First-principles data

Formula & Symmetry & Method & Result \\
\hline
M-fergusonite NbTbO4 & - & TASK & net spin moment 1.00 μB per atom \\
MgZn7Se2Te6 & P1 & GW (G0W0 from r²SCAN) & theoretical largest eigenvalue gap in the neighborhood of the Fermi level 2.329 eV; theoretical HOMO-LUMO gap 2.329 eV \\